Calculated properties

hydrogenated amorphous silicon carbonitride (SiCN:H) with 21% H (modelled as Si46N32C26H28), reaction Si-H + H2 → Si-H + H2 of one molecule with one Si-H bond, mean over 3 typical bonds by r2SCAN on r2SCAN+rVV10 geometries (remark: barely checked against measurements; the glass is a bond-switching model; this glass's gap and easiest reactions may be those of defects; probably about 0.2 eV too low, to judge by coupled cluster on molecules) -> barrier height ΔE‡ relative to the infinitely separated molecule and glass 2.60 eV, transition-state energy above the molecule's lowest state beside the bond 2.47 eV
thermal ALD of TiSi on Si-terminated TiSi(210) (axes b < c < a) from Ti(N(CH3)2)3Cp, then SiH4, doses: 10 Pa for 2 s then 100 Pa for 10 s, with 5 s purges by a mean-field microkinetic model on optB88-vdW//rev-vdW-DF2 (worse than guessing on published processes) (remark: this model missed its lab check; the model has no sink for the precursor's carbon, so any that stays limits growth; no growth of TiSi, with solid SiC favoured; that may be false, as this functional puts deposition too far uphill) -> net number of Si atoms deposited per unit area per cycle at 400 °C 0.00 atoms/nm², net number of Ti atoms deposited per unit area per cycle at 400 °C 0.00 atoms/nm²
the reaction Ru(C2H5)Cl(CO)3* → Ru(C2H4)Cl(CO)3* + H* on Al/Ru-terminated RuAl(110) by optB88-vdW//rev-vdW-DF2 (remark: this method puts whole depositions too far uphill; a ligand is bound by another atom than usual) -> energy of reaction with all species adsorbed separately -0.31 eV
the aqueous reaction HCl + Ti(OH)(OSiH3)3 → SiH3(OH) + TiCl(OH)(OSiH3)2, undissociated molecules at 1 mol/L in pure water, no explicit solvent by ωB97M-V/SMD//B3LYP-D4 (remark: checked against only a few measurements) -> free-energy change ΔG from reactants to products at 25 °C -17.9 kJ mol⁻¹, electronic reaction energy -21.8 kJ mol⁻¹
Ge_Mo in a-Mo2C, averaged over sites by PBEsol on r2SCAN geometries (remark: not checked against measurements; a learned potential made the glass; sites were chosen for an easy hop of the host's atom) -> energy gained on bringing a Mo vacancy from far away to a neighbouring site 0.11 eV
the reaction H2* → 2 H* on Ru(10-15) precovered with 1.2 cymene per nm², 1.69 nm² cell, cymene: p-cymene by harmonic transition-state theory on RPBE//rev-vdW-DF2 (remark: an adsorbed state may be short-lived; it may split as it lands) -> log10 k_fwd (s⁻¹) at 200 °C 13.0, log10 k_fwd (s⁻¹) at 300 °C 13.1, log10 k_fwd (s⁻¹) at 400 °C 13.1
the reaction HCHO* → CH2* + O* on Si/Ti-terminated C54-TiSi2(131) (axes a < b < c) by r2SCAN+rVV10//rev-vdW-DF2 (remark: not checked against measurements) -> energy of reaction with all species adsorbed separately -1.74 eV
a bilayer of GaSe-type Ga2SeTe (Se-Ga-Ga-Te from the bottom) on SnSe2 in AbC BaaB stacking, sites lettered from the bottom, anions in capitals, strained to a common lattice by r2SCAN+rVV10 (remark: not checked against measurements) -> energy relative to AbC AccA stacking 1.98 meV per unit cell, interlayer separation measured between the facing planes of atoms 3.178 Å, potential step (top vacuum minus bottom vacuum) 369.6 mV, frequency of the shearing vibration between rigid layers 14.0 cm-1, rigid-layer breathing mode frequency 24.0 cm-1, transferred electron density Δn (bottom layer → top layer) -0.94 ×10¹² cm⁻²
LiNbO3-type LiTaO3, Ni on the Ta site by DFT-HSE06 (remark: less sure for a partly filled d or f shell; a charge may not be stable; the carriers may be the host's own; the host's gap is unsure; this method missed its lab check) -> E(+3/+2) - E_VBM 1.02 eV, E_CBM - E(+3/+2) 4.41 eV
bare Ti(0001), reaction SiH4 → SiH3* + H* (dissociative adsorption), 1.19 nm² cell by RPBE//r2SCAN+rVV10 (remark: not checked against measurements; its electronic state is in doubt; r2SCAN+rVV10's magnetism here may be an artefact) -> best-site reaction energy, separated reactants to product (best of the sites found) -2.13 eV
the aqueous cleavage of the Si-O bond of Si(C(CH3)3)(CH3)2-OSiH3 (a cluster model of a silylated oxide or low-k film) by water (helped by H3PO4), 3 further explicit waters, etchant at 1 mol/L, direct path with no adduct by PBE0-D3(BJ)/SMD//B3LYP-D4 (remark: this method missed its lab check) -> Gibbs energy change ΔG for forming the prereaction complex from the separated reactants at 25 °C 19.3 kJ mol⁻¹, free-energy barrier from the separated reactants for forming one Si–O bond and cleaving another Si–O bond with 2 hydrogen transfers at 25 °C 126.7 kJ mol⁻¹, free energy of the product complex with respect to the isolated reactants at 25 °C 28.1 kJ mol⁻¹
NbB2 [P6/mmm], O trapped at a vacancy of B, O next to 1 B, including the vacancy's formation, O taken from O2 gas, removed B referred to the pure element by PBEsol on rescaled r2SCAN geometries (remark: not checked against measurements; the real crystal is probably full of vacancies, unlike this ideal one) -> dissolution energy neglecting zero-point vibrations 1.05 eV, solution energy with zero-point vibrational energy (ZPVE) evaluated at the r2SCAN level 1.08 eV